DFT results

YbSe4Br6 in P-1, triclinic by r2SCAN+rVV10 => DOS at EF 0.49 per eV per atom
Sc3Ag2Al2 in Cmmm, orthorhombic by r²SCAN => bulk modulus K 81 GPa
Li6HgI8 in Fm-3m, cubic by r2SCAN+rVV10 => Hg 5d PDOS per atom integrated over occupied states 10, normalized first moment of the occupied Hg 5d projected density of states about the VBM -6.05 eV, I 5p PDOS per atom integrated over occupied states 5.6, normalized first moment of the occupied I 5p projected density of states about the VBM -1.68 eV
PtZn3 in Pmmn, orthorhombic by r²SCAN => mean Bader atomic volume of platinum 20.4 Å3, mean Bader atomic volume of zinc 11.9 Å3
NaBaNbSe4 in P21/m, monoclinic by r2SCAN+rVV10 => theoretical band gap 1.73 eV
Pd6SbAs2 in C2/m, monoclinic, recoil-free γ-ray resonance absorption by antimony-121 by r²SCAN => isomeric shift of Sb referred to InSb 0.97 mm/s, eQV_zz(Sb) 5.84 mm/s, Sb-site Vzz -13.3 ×10²¹ V/m², ηQ(Sb) 0.42
La(NO3)3 in P21/c, monoclinic by r2SCAN+rVV10 => electron effective mass me* at 2° from c 3.6 mₑ, effective electron mass in the b direction 4.0 mₑ, electron effective mass at 2° from the normal to the bc plane 7.2 mₑ
C12H8IN3 in P-1, triclinic by r2SCAN+rVV10 => second-order elastic constant C11 17.1 GPa, second-order elastic constant C12 7.8 GPa, second-order elastic constant C13 7.2 GPa, second-order elastic constant C22 32.4 GPa, second-order elastic constant C23 7.9 GPa, second-order elastic constant C33 32.0 GPa
Cu2NbSe4 in P-42m, tetragonal by r2SCAN+rVV10 => Cu 3d PDOS at EF (states/eV/Cu atom) 0.49, Nb 4d PDOS at EF (states/eV/Nb atom) 0.14, Se 4p PDOS at EF (states/eV/Se atom) 0.74
C16H14CdN4O2Se2 in P21/c by r2SCAN+rVV10 => average volume per atom 11.6 A^3/atom
Li2Ba2ThSe5 in C2/m, monoclinic by r2SCAN+rVV10 => band-gap shift per unit pressure -69.0 meV/GPa, theoretical bandgap volume deformation potential αV 2.52 eV, theoretical rate of change of the minimum vertical gap with the natural logarithm of volume 2.88 eV, bulk modulus B 36.6 GPa
Ba3AgGa4 in Pmmn, orthorhombic by r²SCAN => average imaginary part of the interband relative permittivity (800–2500 nm) 25